Computed values

crystal & space group & system & theory & result \\
\hline
SrTiNi₂Zn & Amm2, #38 & (001) biaxial strain, ε∥ = +2%, ε⊥ = 0 & PET-OMat-S (machine-learned potential) & strain energy Es 4.959 meV atom⁻¹; mean biaxial stress (tension positive) 1.977 GPa \\
TiSiC₂ & P3m1, #156 & -2.4% [1-100] uniaxial strain & MACE-MPA-0 (machine-learned potential) & strain energy Es 4.643 meV atom⁻¹; uniaxial normal stress (compression negative) -4.964 GPa \\
NbVO₅ & Cm, #8 & (001) in-plane biaxial strain of -3.6% & PET-MAD-S 1.6 (machine-learned potential) & strain energy Es 28.26 meV atom⁻¹; mean biaxial stress (tension positive) -8.689 GPa \\
ordered PbS₀.₇₅Se₀.₂₅ & Pmmm, #47 & (001) in-plane biaxial strain of -1.2% & PET-OMat-S (machine-learned potential) & strain energy Es 2.223 meV atom⁻¹; mean biaxial stress (tension positive) -1.078 GPa \\